Calculated properties

Mo<sub>2</sub>O<sub>3</sub> (dimolybdenum trioxide) (space group R-3c, no. 167) / HSE06 / maximum atomic magnetic moment μ<sub>max</sub>: 1.07 μB / saturation magnetization: 0.00 T
chalcopyrite CdSnAs2 (space group I-42d), (101) surface / r²SCAN+rVV10 / surface energy σ: 0.79 J/m²
LiN<sub>2</sub>W (space group P6<sub>3</sub>/mmc, no. 194) / PBEsol / formation energy per atom: -0.70 eV per atom
Ag<sub>3</sub>Cr<sub>7</sub>O<sub>12</sub> (space group P6<sub>3</sub>/mcm, no. 193) / r²SCAN+U / shear modulus μ: 57 GPa / Young's modulus: 153 GPa